Calculated properties

## amorphous SiO2 surface with a coverage of 4.1 OH/nm², etch step (*O)2SiF2 + PF3(g) → (*O)SiF3 + *OPF2 (PF3 breaking the Si-O back bond; once the site has reacted with 1 HF), reacting Si: initial d(Si-F) = 1.57, 1.58 Å, d(Si-O) = 1.60, 1.61 Å, 1.61 Å bond broken, 1.45 nm² supercell
r2SCAN+rVV10 results
remark: one patch of a glass that a learned potential made; one site of one small amorphous model; the surface is metastable, as it has a lower form; so low a frequency is only rough
TS imaginary frequency (lower bound): 173 1/cm